Simulation summary

Hf2TeSe3 (Cm) was studied in HSEsol (remark: doubtful: it includes the strain energy of another functional's geometry), where its energy of mixing from HfSe2 and HfTe2 in the P-3m1 structure equals 6.081 meV/atom.